[HSE06+D3] arsenic(III) iodide [R-3]: enthalpy of formation = -0.18 eV per atom [measured: formation enthalpy = -58.2 kJ/mol (D0_5, trigonal, 298 K)]
[PBEsol] Zr₃ZnC [Pm-3m], wavelength: 633, thickness: 10: minimum ħω_p over polarizations = 3.83 eV, intermediate-to-maximum principal plasma frequency ratio = 1, optical reflectance for 633 nm light = 50 %, −ε_1/ε_2 at 633 nm = 0.00, lightness L* = 77, CIELAB a* = -2
[r²SCAN+D4] Hg3TaOF5 [P1]: volume = 17.9 Å3/atom
[at 0 K, r²SCAN] sodium bisulfide [R3m]: largest linear electro-optic coefficient at constant strain = 3.11 pm/V, largest n³r at constant strain = 17.3 pm/V, maximum clamped electro-optic figure of merit n³r/ε (ε along the field) = 2.57 pm/V
[DD-r²SCANH with spin-orbit coupling] Rb₂MgH₄ [Pnma]: computed bandgap energy = 6.77 eV
[r²SCAN] ZrV₂H₄ [Fd-3m], without spin polarization: volume = 8.5 Å3/atom
[r²SCAN] NaCaAs [P4/nmm]: volume = 24.5 Å3/atom
[PBEsol] CaRhH₂ [P4/mmm]: logarithmic average phonon frequency ω_log = 35.4 meV, electron–phonon coupling constant times mean square phonon energy = 1062 meV²
[r²SCAN] Na₂BaO(O₂) [P6₃mc]: volume = 15.6 Å3/atom
[r²SCAN] ordered K₀.₅Na₀.₅PO₃ [P1]: optical permittivity ε_opt = 2.25
[r²SCAN] potassium peroxodicarbonate [P-1]: maximum zone-center phonon frequency without the nonanalytic correction = 1735 cm^-1, absolute Raman efficiency of the dominant line in the 700–1400 cm⁻¹ window = 179.2 10⁻⁹ per cm and steradian, total Raman efficiency S_tot in the 700–1400 cm⁻¹ window without LO lines = 382.2 10⁻⁹ per cm and steradian, peak area of the strongest Raman mode in the 700–1400 cm⁻¹ region normalized to the area of the entire spectrum = 29 %
[r²SCAN] CaRhGeH [P-6m2]: volume = 15.2 Å3/atom